Simulation summary

compound	case	functional	shortest interfacial Zr-Rh bond, adsorbate Zr to substrate Rh [angstrom]
Zr(NMe2)4 adsorbed on bare Rh(111)	coverage 1.01 per nm², intact	rev-vdW-DF2	2.79